Within HSE06 on r²SCAN geometries, one extra Li atom in a BPSG network with three B and two P to every 14 Si (charge +1, mean over cells) (remark: not checked against measurements; the glass is a bond-switching model) is found to have a barrier to migrate 10 Å from its lowest site of 1.56 eV.
an extra Cu atom in amorphous SiOCN with 11% H (charge +1, mean over cells) was studied in HSE06 on r²SCAN geometries (remark: not checked against measurements; the glass is a bond-switching model), where its barrier to migrate 10 Å from its lowest site equals 1.14 eV.
Within PBEsol on r²SCAN geometries, one additional K atom in an amorphous borosilicate network with four B atoms per 15 Si atoms (charge +1, mean over cells) (remark: not checked against measurements; the glass is a bond-switching model; a lower path may be missing) is found to have a barrier to migrate 10 Å from its lowest site of 0.77 eV.
Within PBEsol on r²SCAN geometries, a single interstitial Rh atom in a-SiO2 (charge +1, mean over cells) (remark: the same calculation in r2SCAN missed its lab check; a learned potential made the glass) is found to have a barrier to migrate 10 Å from its lowest site of 0.72 eV.
Within HSE06 on r²SCAN geometries, a single interstitial Ca atom in a-Ta2O5 (charge +2, mean over cells) (remark: not checked against measurements; a learned potential made the glass) is found to have a barrier to migrate 10 Å from its lowest site of 2.57 eV.
an extra Li atom in hydrogenated amorphous carbon (a-C:H) with 36% H (charge 0, mean over cells) was studied in HSE06 on r²SCAN geometries (remark: not checked against measurements; the glass is a bond-switching model; charge or spin leaves the guest in some cells), where its barrier to migrate 10 Å from its lowest site equals 1.40 eV.
an interstitial Mo in organosilicate glass (SiCOH) where methyl groups number one-third of the Si atoms (charge 0, mean over cells) was studied in DD-PBE0 on r²SCAN geometries (remark: not checked against measurements; the glass is a bond-switching model; a saddle is unconfirmed; a lower path may be missing), where its barrier to migrate 10 Å from its lowest site equals 2.43 eV.
Within r²SCAN+rVV10 on r²SCAN geometries, a single Ga impurity in hydrogenated a-SiC with 42% H (charge 0, mean over cells) (remark: not checked against measurements; the glass is a bond-switching model; charge or spin leaves the guest in some cells) is found to have a barrier to migrate 10 Å from its lowest site of 2.08 eV.